{"compound": "Pd3Ga", "space_group": "P6_3/mmc", "method": "PBEsol+DMFT", "largest lasting moment of a d shell in the paramagnet [μB]": 0.021, "largest instantaneous moment of a d shell [μB]": 0.705, "mass enhancement of the quasiparticles": 1.047}
{"compound": "W7Mo5", "space_group": "Cmmm", "system": "neutral W_Mo defect (site 2 of 3), supercell of 24 atoms", "method": "PBEsol", "density of states within about 0.4 eV of the Fermi level [states/eV per atom]": 0.555}
{"compound": "PbCd5S6", "space_group": "Pm", "system": "neutral v_S defect (site 4 of 6), supercell of 24 atoms", "method": "RS-DDH", "theoretical widest gap near the Fermi level [eV]": 2.151, "theoretical gap between filled and empty levels [eV]": 2.151}
{"compound": "Hf5Zr3Pt2Cu2", "space_group": "Cm", "method": "MACE-MPA-0 (machine-learned potential)", "transverse speed of sound in a polycrystal [km/s]": 2.066, "elastic Debye temperature [K]": 256.9}
{"compound": "YFe4Si2", "space_group": "P4_2/mnm", "method": "r2SCAN", "remark": "doubtful: it relaxed to a cell whose proportions differ from the given one's by over 8%", "volume [Å³/atom]": 14.4}
{"compound": "(100) ZrSbSe surface", "space_group": "Immm", "system": "9.4 Å slab", "method": "r2SCAN", "density of states within about 0.2 eV of the Fermi level [states/eV per atom]": 0.141}
{"compound": "(100) Au4In surface", "space_group": "I4/m", "system": "9.9 Å slab", "method": "r2SCAN", "surface energy [J/m2]": 0.84}
{"compound": "(010) In4GaAs3Sb2 surface", "space_group": "Cm", "system": "8.7 Å slab", "method": "N12-SX", "theoretical band gap [eV]": 1.51}